Ni4Au2Ge7 (space group C2/m) | r²SCAN | ⟨q_Bader⟩(Ni): -0.22 e | ⟨q_Bader⟩(Au): -0.43 e | ⟨q_Bader⟩(Ge): 0.25 e
orthorhombic Na₂GaCrF₈ (space group Cmmm, No. 65) | r2SCAN+U shifted to the HSE06 gap | long-wavelength limit of the optical refractive index n_∞: 1.43 | electronic part of the relative permittivity (ε_el): 2.05 | RI at 589 nm: 1.44 | long-wavelength birefringence: 0.049 | birefringence at a wavelength of 589 nm: 0.052 | Abbe number (ν_d): 78